DFT results

1. amorphous tantalum barium gallium germanium oxide (Ba/(Ta+Ba+Ga+Ge) = 0.19, Ga/(Ta+Ba+Ga+Ge) = 0.17, Ge/(Ta+Ba+Ga+Ge) = 0.12): r2SCAN+rVV10 (remark: a learned potential made the glass) high-frequency dielectric constant ε_∞ 3.74, static relative permittivity 15.7
2. amorphous Si81Zr10B9 oxynitride with 16% N: r2SCAN+rVV10 (remark: a learned potential made the glass) high-frequency dielectric constant ε_∞ 2.55, static relative permittivity 5.15
3. a-Se-As-Ge-Te (17 at.% As, 14 at.% Ge and 12 at.% Te, balance Se): r2SCAN+rVV10 (remark: a learned potential made the glass) high-frequency dielectric constant ε_∞ 8.33, static relative permittivity 12.7
4. amorphous lanthanum zirconium oxide (Zr/(La+Zr) = 0.39): r2SCAN+rVV10 (remark: a learned potential made the glass) high-frequency dielectric constant ε_∞ 4.45, static relative permittivity 27.6
5. amorphous tantalum gallium barium oxide (Ga/(Ta+Ga+Ba) = 0.19, Ba/(Ta+Ga+Ba) = 0.14): r2SCAN+rVV10 (remark: a learned potential made the glass) high-frequency dielectric constant ε_∞ 3.97, static relative permittivity 17.2
6. amorphous boron yttrium zirconium silicon oxide (Y/(B+Y+Zr+Si) = 0.26, Zr/(B+Y+Zr+Si) = 0.24, Si/(B+Y+Zr+Si) = 0.2): r2SCAN+rVV10 (remark: a learned potential made the glass) high-frequency dielectric constant ε_∞ 3.30, static relative permittivity 11.7
7. a-Sb-Se-As (39 at.% Se and 19 at.% As, balance Sb): r2SCAN+rVV10 (remark: a learned potential made the glass) high-frequency dielectric constant ε_∞ 14.7, static relative permittivity 30.1
8. a-Al-B-O (cation ratio Al:B = 55:45): r2SCAN+rVV10 (remark: a learned potential made the glass) high-frequency dielectric constant ε_∞ 2.58, static relative permittivity 6.83
9. amorphous In38Zn36Ga26 oxide: r2SCAN+rVV10 (remark: a learned potential made the glass) high-frequency dielectric constant ε_∞ 4.18, static relative permittivity 14.2
10. a-IZO (Zn:In = 68:32): r2SCAN+rVV10 (remark: a learned potential made the glass) high-frequency dielectric constant ε_∞ 4.50, static relative permittivity 15.0
11. amorphous zirconium lead oxide (Pb/(Zr+Pb) = 0.49): r2SCAN+rVV10 (remark: a learned potential made the glass) high-frequency dielectric constant ε_∞ 4.63, static relative permittivity 22.1
12. amorphous Si50K30B20 oxide: r2SCAN+rVV10 (remark: a learned potential made the glass; the cells have voids) high-frequency dielectric constant ε_∞ 2.14, static relative permittivity 5.52
13. amorphous Y38Zn36Si26 oxide: r2SCAN+rVV10 (remark: a learned potential made the glass) high-frequency dielectric constant ε_∞ 3.39, static relative permittivity 12.7
14. a-Ge-Se-As (38 at.% Se and 17 at.% As, balance Ge): r2SCAN+rVV10 (remark: a learned potential made the glass) high-frequency dielectric constant ε_∞ 12.8, static relative permittivity 19.6
15. a-SiCaON (29.3 at.% Si, 13.8 at.% Ca, 26.2 at.% O and 30.8 at.% N): r2SCAN+rVV10 (remark: a learned potential made the glass) high-frequency dielectric constant ε_∞ 3.38, static relative permittivity 9.88
16. amorphous niobium lanthanum titanium silicon oxide (La/(Nb+La+Ti+Si) = 0.17, Ti/(Nb+La+Ti+Si) = 0.12, Si/(Nb+La+Ti+Si) = 0.1): r2SCAN+rVV10 (remark: a learned potential made the glass) high-frequency dielectric constant ε_∞ 4.36, static relative permittivity 21.7
17. amorphous zirconium yttrium oxide (Zr0.91Y0.09O1.955): r2SCAN+rVV10 (remark: a learned potential made the glass) high-frequency dielectric constant ε_∞ 4.78, static relative permittivity 25.5
18. amorphous tantalum lanthanum oxide (La/(Ta+La) = 0.38): r2SCAN+rVV10 (remark: a learned potential made the glass) high-frequency dielectric constant ε_∞ 4.23, static relative permittivity 21.5
19. amorphous Hf76Si24 oxide: r2SCAN+rVV10 (remark: a learned potential made the glass) high-frequency dielectric constant ε_∞ 3.80, static relative permittivity 15.4
20. a-Si:H (42 at.% H, 1.839 g/cc): r2SCAN+rVV10 (remark: a learned potential made the glass) high-frequency dielectric constant ε_∞ 8.40, static relative permittivity 10.1
21. amorphous silicon lanthanum aluminum oxide (La/(Si+La+Al) = 0.2, Al/(Si+La+Al) = 0.13): r2SCAN+rVV10 (remark: a learned potential made the glass) high-frequency dielectric constant ε_∞ 2.60, static relative permittivity 7.67
22. amorphous In71W16Mg13 oxide: r2SCAN+rVV10 (remark: a learned potential made the glass) high-frequency dielectric constant ε_∞ 4.27, static relative permittivity 16.3
23. a-Zr-Ti-Si-O (cation ratio Zr:Ti:Si = 39:35:26): r2SCAN+rVV10 (remark: a learned potential made the glass) high-frequency dielectric constant ε_∞ 4.12, static relative permittivity 17.1
24. amorphous silicon boron zirconium oxide (B/(Si+B+Zr) = 0.25, Zr/(Si+B+Zr) = 0.05): r2SCAN+rVV10 (remark: a learned potential made the glass) high-frequency dielectric constant ε_∞ 2.20, static relative permittivity 3.92